Formula	Space group	Method	Optical dielectric constant calculated with r2SCAN	observed
ReAlSi (rhenium aluminum silicide)	I4mm, no. 107	r2SCAN	16.58	-
YGa(BO3)2	R-3, no. 148	r2SCAN	3.33	-
ZrSn2O6 (zirconium tin oxide)	Pnnm, no. 58	r2SCAN	4.25	-
SrBe(CN2)2	Pnma	r2SCAN	3.31	-
B4O5N3H7	P2_1, no. 4	r2SCAN	2.50	-
BeP2 (beryllium phosphide)	C2/c, no. 15	r2SCAN	9.05	-
Sr3Lu4O9	R32	r2SCAN	3.75	-
Zn2AsN3	Cmc2_1, no. 36	r2SCAN	5.74	-
BeSiO3	R-3c	r2SCAN	3.30	-
ZnSiAs2	P-4m2, no. 115	r2SCAN	11.47	ZnSiAs2 (I-42d): electronic permittivity = 10.475 (along c)
K3Bi2V3O12 (potassium bismuth vanadium oxide)	C2/c, no. 15	r2SCAN	3.86	-
Cu2BeTiSe4 (copper beryllium titanium selenide)	P-42m, no. 111	r2SCAN	6.52	-
W3Te2S4	Fmm2, no. 42	r2SCAN	11.55	-
LuScH2O2	P-4m2, no. 115	r2SCAN	4.98	-
chalcopyrite BeSiN2	-	r2SCAN	4.29	-
CdAl4P4S	R3m	r2SCAN	6.96	-